PBEsol run on Sc2InGaN4 (P21/m), -0.8% biaxial strain in the (001) plane finished: strain-induced change in total energy = 2.039 meV atom⁻¹, average in-plane normal stress (+ tensile, − compressive) = -3.730 GPa